Simulation summary

Compound; Case; Functional; min ∠C-Sn-O [degrees]; Largest ∠C–Sn–O [degrees]; ∠O–Sn–O [degrees]
gaseous SnMe3(O2CH)⁺; doublet, cation of: (formato)trimethyltin; ωB97X-D3(BJ); 80; 141; 61